crystal	case	theory	remark	reverse activation energy [eV]
Si(111), with one F on each top Si atom	etch step (*Si)2SiF2 + HF(g) → (*Si)SiF3 + *SiH (HF breaking the Si-Si back bond; once the site has reacted with 1 F2), 1.15 nm² cell	RPBE//r2SCAN+rVV10	r2SCAN+rVV10 missed its lab check on barriers; an adsorbed atom starts beneath the surface; other bonds change too	2.22